First-principles data

Calculations on the antipolar Pbca phase of Hf0.5Zr0.5O2 with 6.25% Ti substitution on the cation sublattice (stress-free, one quasi-random Hf15Zr15Ti2O64 cell) with r²SCAN (remark: not checked against measurements) yield an E − E_Pca2_1 of -8.9 meV per formula unit. With harmonic transition-state theory on optB88-vdW//rev-vdW-DF2, we obtain for the reaction Cu(dmap)2* → Cu(dmap)* + dmap* on Al-terminated θ-CuAl2(001) precovered with 15.9 Al per nm² (1.83 nm² cell, dmap: 1-dimethylamino-2-propoxide) (remark: the same calculation in rev-vdW-DF2 missed its lab check on clean surfaces' barriers; an adsorbed state may be short-lived; the surface itself rearranges; may be too fast, as any rise to the separated fragments isn't counted) a log10 of the rate constant of the forward reaction in s⁻¹ at 200 °C of 9.9, a log10 of the rate constant of the forward reaction in s⁻¹ at 300 °C of 10.1 and a log10 of the rate constant of the forward reaction in s⁻¹ at 400 °C of 10.3. With TASK on r²SCAN geometries, we obtain for the 3C polytype of SiC (F-43m) with indium substituting for 3.12% of the carbon at a dopant density of 1.5×10²¹ cm⁻³ (periodic array of neutral dopants, at the undoped r2SCAN lattice, no spin-orbit coupling) (remark: not checked against measurements) a magnetic moment per dopant atom of 1 μB, a local magnetic moment of In of 0.28 μB and a magnetic moment on the nearest neighbors of In of 0.19 μB. Calculations on a Ga atom (neighbours O at 1.81, 1.86 and 1.89 Å; nearest metal Zn at 2.54 Å; 2.2 Å from the defect) with the most spin in its sphere at an O vacancy holding one H (charge 0; as H on metal; the missing O was bonded to 1 Ga and 3 Zn; nearest metals Zn at 1.7 Å, Zn at 2.0 Å, Ga at 2.2 Å, Zn at 2.7 Å and Ga at 3.3 Å) in amorphous oxide of Ga and Zn in the atomic ratio 1:1 with LAK on r²SCAN geometries (remark: a learned potential made the glass; this form is never the stable one in HSE06) yield a s-projected atomic spin population (PAW sphere) of 0.079 electrons, a p-projected spin density integrated over the atomic PAW sphere of 0.090 electrons and a spin-up minus spin-down d occupation in the atom's PAW sphere of 0.020 electrons. Calculations on the dissociation of adsorbed Al(CH3CH(CH2)CH3)Cl into adsorbed Al(CH3CH(CH2)CH3) and adsorbed Cl on the Al-terminated Al3Ta(110) surface with optB88-vdW//rev-vdW-DF2 (remark: this method puts whole depositions too far uphill) yield a reaction energy relative to isolated adsorbed species, without coadsorbate interactions of 0.45 eV. With r²SCAN+rVV10, we obtain for rock salt Al0.67Sc0.33N with In on 16.7% of the cation sites (stress-free, one quasi-random Al24Sc16In8N48 cell) an average Bader charge of Al of 2.51 e, an average Bader charge of Sc of 1.91 e, an average Bader charge of In of 1.65 e and an average Bader charge of N of -2.17 e. With ωB97X-D3(BJ), we obtain for the transition state of the gas-phase addition Ta((CH3)3CN)(N(CH3)2)3 + NH3 → Ta((CH3)3CNH)(N(CH3)2)3(NH2) (singlet path) a r_H–N (breaking bond) of 1.34 Å, a Mayer bond order for the H-N bond being cleaved of 0.40, a forming Ta–N bond length of 2.33 Å, a MBO of the forming Ta–N bond of 0.62, a forming H–N bond length of 1.27 Å and a MBO of the forming H–N bond of 0.41. With ωB97X-D3(BJ), we obtain for gaseous CF3CF=CHF⁻ (doublet, anion of: (Z)-1,2,3,3,3-pentafluoropropene) (remark: the ion is twisted about the double bond; the ion is at best metastable) a zero point energy (ZPE) of 1.033 eV. With r²SCAN+rVV10, we obtain for a free-standing HfO2 slab (parent phase: monoclinic P21/c, orientation: (010), cation layers: 6) (with 1 × (3 O replaced by 2 N) on each face per 26 Å² cell) (remark: not checked against measurements) a layer-averaged cation Bader charge (cation layer 1 from the surface, mean of top and bottom) of 2.47 e, a layer-averaged cation Bader charge (cation layer 2 from the surface, mean of top and bottom) of 2.53 e and a layer-averaged cation Bader charge (cation layer 3 from the surface, mean of top and bottom) of 2.65 e. Calculations on the H3O⁺-assisted cleavage of the Si-O bond in the HSQ model cluster SiH3-OSiH3 by aqueous HF (3 further explicit waters, etchant at 1 mol/L, its parts already together, associative path) with DLPNO-CCSD(T)/CBS//B3LYP-D4 plus ωB97M-V/SMD solvation (remark: this method missed its lab check) yield an effective activation Gibbs energy at 25 °C (maximum rise above the lowest preceding minimum, reactants included) of 62.2 kJ/mol and a log10 of the per-bond transition state theory rate in s⁻¹ at 25 °C with 1 M preformed etchant complex of 1.9. With LDA, we obtain for P21/c ZrO2 (clamped to the polar phase's (001) plane at -2% biaxial strain, in its own lowest orientation) (remark: not checked against measurements) a ΔE relative to the polar Pca2_1 film of -28.9 meV per formula unit. With transition-state theory on PBE0-D3(BJ) on r²SCAN+rVV10 geometries, we obtain for one Ne atom in amorphous HfSiO4 (remark: not checked against measurements; a learned potential made the glass; uncertain by an order of magnitude or more; a real film may be far more permeable; in some cells the top is approximate, as no saddle converged) a decadic logarithm of the gas permeability coefficient in mol/(m s Pa), low-concentration limit, 25 °C, median of 5 model cells of -30.6, a decadic logarithm of the gas permeability coefficient in mol/(m s Pa), low-concentration limit, 200 °C, median of 5 model cells of -24.4, a decadic logarithm of the gas permeability coefficient in mol/(m s Pa), low-concentration limit, 400 °C, median of 5 model cells of -21.3 and a decadic logarithm of the gas permeability coefficient in mol/(m s Pa), low-concentration limit, 900 °C, median of 5 model cells of -18.1. With LAK on r²SCAN geometries, we obtain for a Ga atom (bonded to 4 O; to 5 O without the defect; 3.52 Å from the defect) at an O vacancy holding one H (charge -1; as H on metal; the missing O was bonded to 2 In and 1 Ga; nearest metals Ga at 1.7 Å, In at 2.3 Å, In at 2.4 Å, Ga at 3.1 Å and In at 3.2 Å) in amorphous oxide of In and Ga in the atomic ratio 1:1 (remark: such values missed their lab check; a learned potential made the glass; metals trap two of the electrons, and in HSE06 such forms are almost never as stable as charge +1) a NQCC C_Q for Ga-71 of -18.9 MHz. With PBEsol on HSE06 geometries, we obtain for an Al vacancy in corundum (aluminium oxide) (charge 0, spin 3/2, about C3 symmetry, nucleus: Al with 6 O at 1.86 to 1.97 Å, 3.0 Å from the atom with the most spin, mean of 3 alike) (remark: the ground state is unsure; the isotropic part lacks core polarization) a ²⁷Al isotropic hyperfine coupling constant of -1.32 MHz and a ²⁷Al anisotropic hyperfine constant b (A∥ = a + 2b) of 0.23 MHz. With scalar-relativistic CCSD(T), we obtain for a pair of neutral As and Pb atoms in vacuum (lowest electronic state found, relative to the separate atoms) (remark: not checked against measurements; less sure, as one determinant describes the pair poorly) an interaction potential at an internuclear distance of 0.7 Å of 998.8 eV. With r²SCAN, we obtain for an O atom (bonded to 2 Ga and 1 Zn; 3.00 Å from the defect) at an O vacancy (charge 0; the missing O was bonded to 1 In, 1 Ga and 2 Zn; nearest metals Ga at 1.5 Å, Zn at 1.7 Å, In at 2.3 Å, Zn at 2.6 Å and Zn at 3.3 Å) in am-InGaZnO4 (remark: such values missed their lab check; a learned potential made the glass) an oxygen-17 quadrupolar coupling C_Q of 6.04 MHz and an EFG tensor asymmetry of 0.45.